HfO₂ with a four-coordinated vacancy next to lanthanum under Δμ(O) = −2.4 eV conditions was studied in HSE06 (remark: Fermi level 2 eV below the conduction edge), where its formation energy equals 4.33 eV.